First-principles data

We ran r2SCAN+rVV10 on the ligand transfer F* + In(CH3)3 → CH3* + InF(CH3)2, which hands CH3 to a top Al atom (originally bonded to 3 O and 3 F) on surface-fluorinated α-Al<sub>2</sub>O<sub>3</sub>(0001), 15.3 F nm⁻² (surface area of 1.37 nm² per cell) and found that its q<sub>TS</sub>(Al) of the reacting atom (Bader) is 2.60 e, its q<sub>TS</sub>(F) of the reacting atom (Bader) is -0.91 e, its q<sub>TS</sub>(In) of the reacting atom (Bader) is 1.34 e and its q<sub>TS</sub>(C) of the reacting atom (Bader) is -0.67 e.

We ran DD-PBE0 on HSE06 geometries on a C dopant on an O site neighboring a Sc dopant on a Hf site in monoclinic HfO<sub>2</sub> (P2<sub>1</sub>/c) (charge +2, spin 1/2, on the O site with 3 Hf at a mean 2.08 Å, about C1 symmetry, nucleus: Sc with 6 O at 2.04 to 2.24 Å and 1 C at 2.65 Å, part of the defect, 2.65 Å from the atom with the most spin) and found that its site spin magnetisation (Voronoi-cell integration) is 0.002 electrons.

We ran r2SCAN+rVV10 on the band of the Si-O stretch of OH bonded to Si (3 modes per cell) at the reacting site before the step O-H* + SiMe3Cl → O-SiMe3* + HCl on amorphous SiO<sub>2</sub> with 4.1 OH/nm² (in-plane cell area of 1.5 nm²) (remark: not checked against measurements; one small patch, and a learned potential made the glass) and found that its out-of-plane IR intensity per cell is 240 km/mol.

When the reaction In-O + NH3 → In-NH2 + H-O of one molecule with one In-O bond in amorphous In2O3 (at one 2.21 Å bond picked for a low transition state, with the attacked In bonded to 5 O, and the leaving O to 4 In at angles of 86°, 94° and 146° to the bond) is calculated with r2SCAN on r2SCAN+rVV10 geometries (remark: the same calculation in r2SCAN+rVV10 missed its lab check on reaction energies; a learned potential made the glass; other bonds change too; the search is unsure in glasses with a metal; counted from a lower form of the glass), the energy of reaction from the separated gas molecule and glass, negative when energetically favored is 0.88 eV.

When an O atom (bonded to 3 Ga at 1.95 to 2.00 Å) in amorphous ternary oxide containing indium and gallium in a mole ratio of 1 to 5 (quenched sample no. 4, free of defects) is calculated with LAK on r2SCAN geometries (remark: such values missed their lab check; a learned potential made the glass), the ¹⁷O quadrupole coupling C_Q (eQV_zz/h) is 3.73 MHz.

We ran r2SCAN+rVV10//rev-vdW-DF2 on H<sub>2</sub>O<sub>2</sub>* dissociation to OOH* + H* on PF<sub>3</sub>/Mo(110) with 3.6 PF<sub>3</sub> species/nm² (in-plane cell area 1.12 nm²) (remark: the same calculation in rev-vdW-DF2 missed its lab check on clean surfaces' barriers; only an estimate, as no saddle converged; a reactant or product has no intact minimum) and found that its transition-state energy relative to the gas-phase reactant is -1.03 eV.

When Sb on La's site in hexagonal La2O3 (P-3m1) (net spin 1 μB at charge -1 and 0 μB at charge -2, in a metastable form at charge -2) is calculated with HISS + one-dimensional multiphonon theory with HSE06 coupling (remark: one charge is never the lowest (negative U); such values missed their lab check badly, and real capture can be far faster), the direct non-radiative multiphonon capture cross-section for electrons at room temperature, defect initially in charge state -1 is 4.4e-17 cm².

When an O atom (of a hydroxyl; neighbours Zn at 1.92 Å (which has 4 O), Zn at 2.03 Å (5 O), Zn at 2.15 Å (4 O); H at 0.973 Å; 0.97 Å from the defect) at interstitial H (charge +1; as a hydroxyl; nearest metals Zn at 2.4 Å, Zn at 2.5 Å, Zn at 2.7 Å, Zn at 2.8 Å and Ga at 3.1 Å) in amorphous multicomponent oxide with In, Ga and Zn cations in a mole ratio of 3:1:2 is calculated with r2SCAN (remark: such values missed their lab check; a learned potential made the glass), the ¹⁷O quadrupole coupling C_Q (eQV_zz/h) is -5.75 MHz and the η<sub>Q</sub> is 0.71.

We ran PBEsol on HSE06 geometries on a C dopant on an O site neighboring a Si dopant on a Zr site in monoclinic ZrO<sub>2</sub> (P2<sub>1</sub>/c) (charge -1, spin 1/2, on the O site with 4 Zr at a mean 2.21 Å, about C1 symmetry, nucleus: O with 3 Zr at 2.07 to 2.13 Å, 2.58 Å from the atom with the most spin) (remark: this charge is never the stable one) and found that its ¹⁷O isotropic hyperfine coupling constant is -21.6 MHz, its anisotropic part b of the ¹⁷O hyperfine interaction (A∥ = a<sub>iso</sub> + 2b) is -13.4 MHz, its C<sub>Q</sub>(¹⁷O) is 1.14 MHz and its site spin magnetisation (Voronoi-cell integration) is 0.089 electrons.

We ran G0W0@ωB97X-D3(BJ)//ωB97X-D3(BJ) on gaseous AsCl2(OtBu) (name: (tert-butoxy)dichloroarsine) (remark: not checked against measurements) and found that its ionization energy of occupied level 16, counted from the highest, degenerate levels grouped is 20.4 eV, its ionization energy of occupied level 17, counted from the highest, degenerate levels grouped is 22.7 eV, its ionization energy of occupied level 18, counted from the highest, degenerate levels grouped is 24.9 eV, its ionization energy of occupied level 19, counted from the highest, degenerate levels grouped is 25.2 eV, its ionization energy of occupied level 20, counted from the highest, degenerate levels grouped is 25.9 eV and its ionization energy of occupied level 21, counted from the highest, degenerate levels grouped is 31.4 eV.

When diffusion of fluorine along the Σ3 (112)[1-10] symmetrical tilt grain boundary in face-centered cubic iridium is calculated with r2SCAN (remark: this method missed its lab check), the Q = E<sub>f</sub> + E<sub>m</sub> along [1-10] (E<sub>f</sub> = 0 if no defect must form) is 2.13 eV, the Q = E<sub>f</sub> + E<sub>m</sub> along [11-1] (E<sub>f</sub> = 0 if no defect must form) is 3.26 eV, the activation energy difference relative to bulk diffusion, along the easiest direction is -0.81 eV and the activation energy in the easiest direction minus the bulk value, plus the segregation energy is -2.25 eV.

When C on Si's site with added H near the interface of nitrided SiO2 on the polar faces of 4H-SiC (0.7 Å into 4H-SiC from interface 1, Si face (0001) of 4H-SiC against nitrided SiO<sub>2</sub>) is calculated with HSE06 (remark: one site in one model; the passivant doesn't stay bonded at the defect; its depth differs with its charge), the total spin moment in charge state +2 is 1 Bohr magnetons and the maximum Hirshfeld spin moment on a single atom (C), charge state +2 is 0.56 Bohr magnetons.

We ran LAK on r2SCAN geometries on an O atom (neighbours Ga at 1.84 Å (which has 3 O), Zn at 1.94 Å (4 O), Ga at 2.17 Å (5 O), In at 2.28 Å (5 O); 2.93 Å from the defect) at interstitial H (charge -1; as H on metal; nearest metals Ga at 1.6 Å, Zn at 1.8 Å, Ga at 3.1 Å, In at 3.2 Å and Ga at 3.3 Å) in amorphous In-Ga-Zn oxide (In:Ga:Zn = 1:3:2) (remark: such values missed their lab check; a learned potential made the glass; usually not the lowest form at this charge) and found that its ¹⁷O quadrupole coupling C_Q (eQV_zz/h) is -1.94 MHz and its η<sub>Q</sub> is 0.84.

When a Si vacancy near the HfO<sub>2</sub>/Si(001) interface (0.3 Å into the Si from interface 2, the lower (001) face of Si against HfO2, at a site bonded to 2 O + 2 Si) is calculated with HSE06 (remark: one site in one model; the defect moves or rebonds away from this site; this method missed its lab check), the A<sub>iso</sub>(29Si) of the atom with the highest spin population, q = +1 is -623.1 MHz.

We ran ωB97M-V//ωB97X-D3(BJ) on the gas-phase proton-transfer reaction ReCl<sub>5</sub> + CH<sub>3</sub>OH → Re(CH<sub>3</sub>O)Cl<sub>4</sub> + HCl and found that its κ<sub>Eck</sub> at 100 °C for the highest-lying TS is 1, its κ<sub>Eck</sub> at 200 °C for the highest-lying TS is 1, its κ<sub>Eck</sub> at 300 °C for the highest-lying TS is 1 and its κ<sub>Eck</sub> at 400 °C for the highest-lying TS is 1.

When an In atom (bonded to 5 O; to 6 O without the defect; 2.26 Å from the defect) at an O vacancy (charge +2; the missing O was bonded to 1 In and 3 Zn; nearest metals Zn at 2.2 Å, In at 2.3 Å, Zn at 2.3 Å, Zn at 2.5 Å and Zn at 3.3 Å) in amorphous In-Zn oxide (In:Zn = 1:5) is calculated with LAK on r2SCAN geometries (remark: such values missed their lab check, which had only other elements; a learned potential made the glass), the ¹¹⁵In quadrupolar coupling constant C_Q is 292 MHz.

We ran r2SCAN+rVV10 on tetragonal BaTiO<sub>3</sub> with Sc replacing Ti at the 180° domain wall on (100) (under SrTiO<sub>3</sub> epitaxial constraint on a and b, charge state -1, defect at (0.5, 0.5, 0.5) in paraelectric-cell coordinates, wall area per defect 65 Å²) (remark: not checked against measurements; uncorrected for its images' field, which can attract the wall) and found that its binding energy between defect and domain wall, E<sub>b</sub> > 0 for attraction is 0.031 eV and its energy difference between the two domains (absolute value) is 0.000 eV.

We ran LAK with a full core hole on r2SCAN geometries on an O atom (neighbours Ga at 1.84 Å (which has 4 O), Ga at 1.87 Å (4 O), Zn at 2.06 Å (2 O); 3.32 Å from the defect) at an O vacancy (charge 0; the missing O was bonded to 2 Ga and 2 Zn; nearest metals Zn at 1.6 Å, Zn at 1.6 Å, Ga at 1.9 Å, Ga at 2.5 Å and Ga at 3.5 Å) in amorphous ternary oxide containing gallium and zinc in a mole ratio of 2 to 1 (1 eV smearing, energy calibration from the experimental ZnO peak position) (remark: not checked against measurements; a learned potential made the glass) and found that its O K-edge XANES peak height (absolute cross section, peak 1 of 3) is 1.25 Mb, its X-ray absorption cross-section σ at the 2nd of 3 O K-edge peaks is 0.91 Mb and its O K-edge XANES intensity at the top of peak 3 of 3 (as a cross section) is 0.37 Mb.

We ran HISS on a C substitutional neighboring Cr at an interstitial site in diamond cubic Si (total magnetic moment 5 μB for q = +1 and 4 μB for q = 0, metastable configuration at q = +1) (remark: the pair isn't bound at some charges; the carrier changes its orbital on the way; a lower electronic state isn't ruled out; from an extrapolated curve; such barriers missed their lab check, and real ones can be far lower) and found that its classical electron capture barrier at charge +1 from the configuration coordinate diagram is 0.06 eV.

We ran RPBE//r2SCAN+rVV10 on Cl-terminated Ge(100)-(2×1), one Cl per dimer atom, after substituting F for 4.7 Cl per nm² (surface area of 1.28 nm² per cell) (remark: r2SCAN+rVV10 missed its lab check on level shifts) and found that its vacuum level offset between the modified and unmodified surfaces (modified minus unmodified), referenced to the bulk-like region of the slab is 0.51 eV.

When rock salt Al0.67Sc0.33N with Mg on 2.08% of the cation sites and Si on 2.08% of the cation sites (stress-free, one quasi-random Al30Sc16SiMgN48 cell) is calculated with PBEsol (remark: not checked against measurements), the a is 4.213 Å.

We ran PBE0-D3(BJ)/SMD//B3LYP-D4 with no outer waters and a literature proton hydration energy on H⁺ release in aqueous medium ([B(C<sub>4</sub>H<sub>4</sub>O<sub>6</sub>)(OH)] + H<sub>2</sub>O ⇄ [B(C<sub>4</sub>H<sub>4</sub>O<sub>6</sub>)(OH)<sub>2</sub>]⁻ + H⁺) (ligand, in any protonation state: L-tartrate) (remark: the same calculation in ωB97M-V/SMD missed its lab check; the method's mean absolute error on like measurements is 4.1 log units) and found that its acidity constant pK_a at 25 °C is 1.1.

We ran r2SCAN on O_i close to the Si(110)–SiO<sub>2</sub> boundary (4.8 Å into a-SiO<sub>2</sub> from interface 1, 2 Si neighbours at q = 0, 2 Si neighbours at q = -2, E<sub>F</sub> = E<sub>VBM</sub>(Si), vs. O<sub>2</sub> molecules) (remark: one site in one model; the defect moves or rebonds away from this site; not converged with the cell's size; its depth differs with its charge; not checked against measurements) and found that its formation energy, charge state -2 is 0.60 eV.

When the first transition state in the aqueous oxidation of the Si-Si bond of Si(OH)F-Si on an edge of a ten-atom cage cut from silicon and capped with H, as on a (100) face (a cluster model of silicon) by peracetic acid with HF (3 further explicit waters, etchant at 1 mol/L, its parts already together, multistep oxidation; at this point: Si-O forms and H transfer) is calculated with ωB97M-V/SMD//B3LYP-D4, the WBI of the Si–Si bond to the leaving group is 0.91, the IAO-derived charge of the silicon center is 1.13 e, the leaving Si atom charge (IAO) is -0.03 e and the Si-O Wiberg bond order (forming bond) is 0.27.

When a surface Co atom (bonded to 9 Co, and to O of the adsorbate; 0.1 Å above the adsorbate-free surface's top heavy atom) beside intact adsorbed H2O2 on bare Co(0001) (coverage 1.19 per nm²) is calculated with r2SCAN on r2SCAN+rVV10 geometries (remark: at best metastable, as a reacted form is lower), the Q<sub>Bader</sub> of Co (ground state) is 0.15 e, the atoms-in-molecules (AIM) charge on Co with the core vacancy present and its charge counted is 0.03 e, the local spin magnetic moment on Co in the ground state is 1.85 Bohr magnetons and the local spin moment of Co in the presence of the core hole is 0.56 Bohr magnetons.

When an O atom (bonded to 1 Ga and 3 Zn; to 1 Ga and 2 Zn without the defect; 3.74 Å from the defect) at an O vacancy holding two H (charge +2; as one H on metal and a hydroxyl; the missing O was bonded to 4 Zn; nearest metals Zn at 1.8 Å, Zn at 1.9 Å, Zn at 2.1 Å, Zn at 2.4 Å and Zn at 3.4 Å) in amorphous Ga-Zn oxide (Ga:Zn = 1:2) is calculated with HSE06 on r2SCAN geometries (remark: such values missed their lab check; a learned potential made the glass), the ¹⁷O quadrupole coupling C_Q (eQV_zz/h) is 3.82 MHz.

We ran PBEsol (partly with r2SCAN force constants) + T-matrix and Boltzmann transport on a Sr dopant on a Si site in beta-Si<sub>3</sub>N<sub>4</sub> (charge state -2, off-site Sr (interstitial–vacancy-like), free-carrier scattering neglected, defect concentration 1×10²⁰ cm⁻³, directionally averaged) (remark: the same calculation in r2SCAN missed its lab check on dopants that give free carriers; the defect's scattering is probably a little low; this method makes the pure crystal's conductivity far too high) and found that its κ<sub>L</sub> (300 K, defect IFC perturbation only) is 64.2 W/mK.

When an Y dopant on a Ti site in cubic TiSrO<sub>3</sub> (Pm-3m) is calculated with r2SCAN with HSE06 band edges (remark: less sure for a partly filled d or f shell; the host's gap is unsure; the carriers probably lie mostly on the host's atoms; this method missed its lab check), the ε(+/-) − E<sub>v</sub> is 0.51 eV and the E<sub>c</sub> − ε(+/-) is 2.83 eV.

When the third transition state in the aqueous cleavage of the Zr-N bond of ZrF3-NH2 (a cluster model of the oxidised surface of a nitride of Zr) by HF2⁻ (3 further explicit waters, etchant at 1 mol/L, a path on which the metal first binds the new group; at this point: Zr-N breaks) is calculated with B3LYP-D4/C-PCM, the r(Zr–N_leaving) is 2.978 Å and the abs(ν<sub>imag</sub>) is 163 cm⁻¹.

When an F atom (bonded to Ga of the surface; F-surface Ga 1.74 Å) of reacted NF3 (split into N2 (with N from the slab, on Ga) and 3 × F (on Ga)) on bare GaN(10-10) (coverage 1.01 per nm²) is calculated with r2SCAN+rVV10 (remark: other products may be lower), the z coordinate relative to the highest non-hydrogen atom of the slab without adsorbate is 1.8 Å.

When the reaction CH3CH2OH* → CH2CH2OH* + H* on Ru(0001) precovered with 5.9 CH3 per nm² (1.02 nm² cell) is calculated with harmonic transition-state theory on rev-vdW-DF2 (remark: this method missed its lab check on clean surfaces' barriers), the 200 °C forward rate constant, log10(k/s⁻¹) is 4.7, the 300 °C forward rate constant, log10(k/s⁻¹) is 5.9, the 400 °C forward rate constant, log10(k/s⁻¹) is 6.8, the log10 of the reverse rate constant in s⁻¹ at 300 °C, per site at unit coverages is 4.9 and the log10 of the reactive sticking probability at 300 °C, assuming no blocking by the layer is -6.9.

We ran PBEsol on rescaled r2SCAN geometries on interstitial N in Re (P63/mmc) (under 1 bar each of NH3 and H2, if no compound forms) (remark: the same calculation in r2SCAN missed its lab check on heats of solution) and found that its log10 of the equilibrium concentration of dissolved N in atoms per host atom at 100 °C is -11.1, its log10 of the equilibrium concentration of dissolved N in atoms per host atom at 400 °C is -5.7 and its log10 of the equilibrium concentration of dissolved N in atoms per host atom at 800 °C is -2.9.